| Compound | Symmetry | Case | Functional | Remark | Result | experimental value |
|---|---|---|---|---|---|---|
| hexagonal silicon carbide | P6_3mc, no. 186 | mode I cleavage on (10-10), 4H polytype, cut between atomic planes 0.89 Å apart, with Si and C outermost on both sides | r2SCAN meta-GGA | - | rigid separation energy (at a rigid opening of 1.05 Å) 4.862 J/m²; rigid separation energy (at a rigid opening of 1.4 Å) 6.187 J/m²; rigid separation energy (at a rigid opening of 1.9 Å) 7.237 J/m²; rigid separation energy (at a rigid opening of 2.6 Å) 7.456 J/m²; rigid separation energy (at a rigid opening of 3.6 Å) 7.536 J/m²; rigid separation energy (rigidly separated, far apart) 7.576 J/m² | - |
| amorphous multicomponent oxide with In, Ga and Zn cations in a mole ratio of 1:1:4 | - | O atom (bonded to 1 In, 1 Ga and 2 Zn; 2.80 Å from the defect) at an O vacancy (charge +2; the missing O was bonded to 1 In, 1 Ga and 1 Zn; nearest metals In at 2.2 Å, Zn at 2.3 Å, Ga at 2.8 Å, Zn at 3.1 Å and Zn at 3.4 Å) | r2SCAN meta-GGA | not checked against measurements; a learned potential made the glass; without the cell's charged background, about 0.2 eV higher per unit of positive charge; with the core hole its sign may differ | initial-state O 1s binding-energy shift (relative to its element's mean in the defect-free film) 1.05 eV; initial-state O 1s binding-energy shift (relative to the same atom without the defect) 0.36 eV | - |
| cubic tantalum nitride | Fm-3m, no. 225 | in tension along [100], other stresses relaxed | r2SCAN meta-GGA | in r2SCAN the structure is unstable, or nearly so, even before it's strained | volume change (at 1% tensile strain) 0.7 %; volume change (at 2.5% tensile strain) 1.7 %; volume change (at 5% tensile strain) 3.2 %; volume change (at 7.5% tensile strain) 4.5 %; volume change (at 10% tensile strain) 6.0 %; volume change (at 11.6% tensile strain) 7.0 % | - |
| reaction Al(acac)* → Al* + acac* on Al/Ni-terminated NiAl(110) | - | acac: acetylacetonate | r2SCAN+rVV10//rev-vdW-DF2 | this method puts whole depositions too far uphill | reaction energy (each species adsorbed separately) 1.76 eV | - |
| amorphous InGaZnO4 of low density (5.53 g/cm³) | - | O atom (bonded to 2 Ga and 1 Zn at 1.85 to 1.99 Å), defect-free, quenched sample 1 | r2SCAN with semicore states | such values missed their lab check; a learned potential made the glass | quadrupole coupling C_Q of ¹⁷O 4.79 MHz | - |
| hydroxylated bixbyite In2O3(111) substrate with 3.4 × 10¹⁴ bridging OH groups/cm² | - | C atom (in C6H6N; bonded to N and 2 C) of the adsorbed product of the step OH* + aniline → NHPh* + H2O, coverage 0.56 per nm² | HSE06 ΔSCF on r2SCAN+rVV10 geometries | the product may have lower forms | core-level C 1s binding energy (from the vacuum level of the adsorbate-free surface, calibrated to one measured line) 290.15 eV | - |
| gas-phase electron-impact dissociative ionization e + GaFI2 → GaI2⁺ + F + 2e | - | - | ωB97M-V//ωB97X-D3(BJ) | not checked against measurements | thermochemical threshold energy at 0 K 12.44 eV | - |
| amorphous In-Ga-Zn oxide (In:Ga:Zn = 5:1:3) | - | defect-free | r2SCAN ΔSCF | such values missed their lab check; a learned potential made the glass | change in the mean binding-energy difference O 1s less In 3d (relative to crystalline In2O3, highest of 4 quenched samples) 0.10 eV; scatter (1σ) of the change in the mean binding-energy difference O 1s less In 3d (over 4 quenched samples) 0.06 eV; change in the mean binding-energy difference O 1s less Zn 2p (relative to crystalline ZnO, mean over 4 quenched samples) -0.51 eV; change in the mean binding-energy difference O 1s less Zn 2p (relative to crystalline ZnO, lowest of 4 quenched samples) -0.59 eV; change in the mean binding-energy difference O 1s less Zn 2p (relative to crystalline ZnO, highest of 4 quenched samples) -0.39 eV; scatter (1σ) of the change in the mean binding-energy difference O 1s less Zn 2p (over 4 quenched samples) 0.08 eV | - |
| amorphous SiO2/amorphous InGaZnO4 heterostructure | - | Si atom (bonded to 4 O at 1.59 to 1.64 Å; 0.3 Å into the amorphous InGaZnO4 from the interface) in a stack | HSE06 hybrid DFT | one small model of the interface | intrinsic-atomic-orbital (IAO) charge of Si (ground state) 1.70 e | - |
| silicon-I | - | Ta_i defect, net spin 1 μB at charge 0 and 0 μB at charge -1 | r2SCAN meta-GGA | this method missed its lab check | transition level above valence band (0/-1) 0.67 eV; transition level below conduction band (0/-1) 0.11 eV | Si (Fd-3m): defect level below the conduction band 0.22 eV (for Ta, acceptor, interstitial) |
| reaction Ti(CH3C(CH2)CH3)CpCl2* → TiCpCl2* + CH3C(CH2)CH3* on Al-terminated γ-TiAl(110) | - | - | RPBE//rev-vdW-DF2 | this method puts whole depositions too far uphill; may include the slab's own magnetism | reaction energy (each species adsorbed separately) -1.00 eV | - |
| thermal ALD of IrSi on Si-terminated IrSi(011) (axes b < a < c) from Ir(acac)(CO)2, then SiH4, then H2 | - | doses: 10 Pa for 2 s then 100 Pa for 10 s then 100 Pa for 10 s, with 5 s purges, acac: acetylacetonate | a mean-field microkinetic model on RPBE//rev-vdW-DF2 (worse than guessing on published processes) | this model missed its lab check; growth from the precursor alone may be false; the precursor already loosens a ligand as it lands; the model has no sink for the precursor's carbon, so any that stays limits growth; saturation is unsure, as dense layers rebuild the surface; self-limited growth, off the film's composition | net Ir growth per cycle (400 °C) 5.3 atoms/nm²; net Si growth per cycle (400 °C) 8.9 atoms/nm² | - |
| the gas-phase dissociative ionization e⁻ + MnCl3 → MnCl2⁺ + Cl + 2 e⁻ | - | - | ωB97M-V//ωB97X-D3(BJ) | not checked against measurements | thermochemical threshold energy at 0 K 12.36 eV | - |
| P-doped wurtzite AlN (4.17% anion substitution) | - | stress-free, Al48P2N46 cell, single domain | DFT-LDA | not checked against measurements | piezoelectric constant e33 1.65 C/m²; piezoelectric constant e31 -0.60 C/m²; piezoelectric constant e15 -0.34 C/m²; piezoelectric constant e31,f of a clamped film -1.09 C/m² | - |
| cyclopentadiene adsorbed on Co/Si-terminated CoSi(100) | - | - | detailed balance with unit sticking on rev-vdW-DF2 | this method missed its lab check on binding energies | log10 of the desorption rate constant in s⁻¹ (200 °C) 2.5; log10 of the desorption rate constant in s⁻¹ (300 °C) 5.3; log10 of the desorption rate constant in s⁻¹ (400 °C) 7.2 | - |
| clean (010)-oriented NiSi surface (Pnma convention, b shorter than a and c) | - | surface Ni atom (bonded to 4 Si, and to S of the adsorbate; 0.2 Å above the adsorbate-free surface's top heavy atom) beside intact adsorbed EtSH, coverage 0.89 per nm² | r2SCAN on r2SCAN+rVV10 geometries | the thin slab distorts; the surface is metastable, as it has a lower form; at best metastable, as a reacted form is lower | Bader charge of Ni (ground state) -0.35 e; Bader charge of Ni (with the core hole, counting its charge) 0.01 e | - |
| bare Cu(111) | - | ordered monolayer of the carboxylic acid C13H23F3O2 (R-COOH → RCOO* + ½ H2, R = 12,12,12-trifluorododecyl), 3.04 molecules per nm², 1 per cell | optB88-vdW on rev-vdW-DF2 geometries | not checked against measurements | reaction energy per molecule (from the uncoated surface and the gas, negative if favourable) -2.04 eV | - |
| Si-N cleavage by F⁻(aq) + NH4⁺(aq) in Si(NHSiH3)3-NH2 (SiN cluster model) | - | 3 further explicit waters, etchant at 1 mol/L, its parts already together, associative path | ωB97M-V/C-PCM//B3LYP-D4 | this method missed its lab check | Gibbs energy of the reactant complex relative to the separated reactants (25 °C) 30.8 kJ/mol; Gibbs energy of the first transition state relative to the separated reactants (Si-F forms, 25 °C) 53.6 kJ/mol; Gibbs energy of the intermediate relative to the separated reactants (adduct, 25 °C) -12.4 kJ/mol; Gibbs energy of the second transition state relative to the separated reactants (Si-N breaks, 25 °C) 4.9 kJ/mol; Gibbs energy of the product complex relative to the separated reactants (25 °C) -22.3 kJ/mol | - |
| wurtzite Al0.67Sc0.33N with Gd on 12.5% of the cation sites | - | stress-free, one quasi-random Al26Sc16Gd6N48 cell | r2SCAN+rVV10 | - | mean Born effective charge of N (perpendicular to c) -2.87 e; mean Born effective charge of N (along c) -3.03 e | - |
| orthorhombic Zr5Rh2In4 | Pbam, no. 55 | r2SCAN structure, axes c < a < b | r2SCAN + Boltzmann transport with a constant mean free path | this method missed its lab check; so anisotropic that a polycrystal's value can lie far from the mean | ordinary weak-field Hall coefficient at 295 K (negative if electron-like) (field along a) -12.0 ×10⁻¹⁰ m³/C; ordinary weak-field Hall coefficient at 295 K (negative if electron-like) (field along b) -6.96 ×10⁻¹⁰ m³/C; ordinary weak-field Hall coefficient at 295 K (negative if electron-like) (field along c) -67.8 ×10⁻¹⁰ m³/C; ordinary weak-field Hall coefficient at 295 K (negative if electron-like) (averaged over directions) -28.9 ×10⁻¹⁰ m³/C | - |
| amorphous oxide of In and Zn in the atomic ratio 1:1 | - | In atom (bonded to 5 O; 3.82 Å from the defect) at an O vacancy (charge +2; the missing O was bonded to 3 In and 2 Zn; nearest metals In at 2.0 Å, In at 2.4 Å, Zn at 2.5 Å, Zn at 2.7 Å and In at 2.7 Å) | r2SCAN meta-GGA | not checked against measurements; a learned potential made the glass; without the cell's charged background, about 0.2 eV higher per unit of positive charge; with the core hole its sign may differ | initial-state In 1s binding-energy shift (relative to its element's mean in the defect-free film) 0.44 eV; initial-state In 1s binding-energy shift (relative to the same atom without the defect) -0.04 eV | - |
| pristine Ir(111) | - | C atom (bonded to 3 H and Pt; C-Pt 2.03 Å; one of 2 alike) of intact adsorbed Pt(MeCp)Me3, coverage 0.98 per nm² | r2SCAN on r2SCAN+rVV10 geometries | - | Bader charge of C (ground state) -0.10 e; range of the initial-state C 1s shifts over the like atoms (highest less lowest) 0.06 eV | - |
| yttrium aluminum garnet (YAG) | - | As_O defect | G₀W₀@r2SCAN + r2SCAN relaxation energies | the host's gap may be too narrow; not converged with the cell's size; not checked against measurements | transition level above valence band (+1/0) 4.16 eV; transition level above valence band (0/-1) 4.56 eV | - |
| gas-phase reaction InMe2(dmp) + HF → InMeF(dmp) + CH4 | - | dmp: 3-dimethylaminopropyl | CCSD(T)//PBE0-D3(BJ) | not checked against measurements; the barrier from the reactants' complex may be much higher | activation enthalpy at 298 K (one step, from separated reactants) 26.6 kJ/mol | - |